First-principles data

At the r²SCAN level, Na₂FeS₃ [P2₁] shows a magnetic moment of 0.00 μB/atom. At the r²SCAN level, Ir₂SnTe [Pmmn] shows a bulk modulus of 166 GPa. According to HSE06, Nb2IF4 [Im-3m] has a calculated least direct gap of 1.60 eV. At the r²SCAN level, Cd5Be2O7 [C2] shows a magnetic moment of 0.00 μB/atom. At the band alignment in G0W0 (on r2SCAN's bands) level, the (001) surface of KGaTe2 [C2/c] (against: water) shows an ionisation energy by G0W0 of 5.75 eV, an electron affinity by G0W0 of 3.07 eV, a margin for making hydrogen at pH 7 by G0W0 of 0.95 eV, a margin for making oxygen at pH 7 by G0W0 of 0.50 eV and a limiting margin for splitting neutral water by G0W0 at the most stable face of 0.50 eV. According to r2SCAN+rVV10, ZrTiTe₄(100) [P2/m] has a work function of 5.05 eV. According to r2SCAN+U+rVV10, Ni₄MnRe₂As₄TeO₂₆ [P3] has a formation energy of -1.49 eV/atom. At the r²SCAN level, In₄Hf₉N₆(0001) [P3̄m1] shows a surface energy of 0.74 J/m2. According to r2SCAN+rVV10, PbMgI₄ [P2/m] has a magnetic moment of 0.00 μB/atom. At the r²SCAN level, CsNaZr₆Co₂P₄S₄ [R3̄m] shows a magnetic moment of 0.00 μB/atom. According to r²SCAN, MgGaAlO₄ [P4₁22] has a bulk modulus of 206 GPa. According to r²SCAN, Ni₇In₄ [P6₃/mmc] has a density of 9.30 g/cm³, a cohesive energy of 3.92 eV/atom and a states at Fermi level of 0.504 per eV per atom. According to r²SCAN, HfZrAs [I4/mmm] has a bulk modulus of 135 GPa. At the r²SCAN level, NaPt₈ [P3m1] shows a density of 19.13 g/cm³, a cohesive energy of 5.26 eV/atom and a states at Fermi level of 1.271 per eV per atom. According to r2SCANh, Ga7Al8SbAs16 [R3m] has a volume of 23.3 Å³/atom. According to HSE06, (CH₄)₈(CS₂) [P1] has a calculated band gap of 4.75 eV.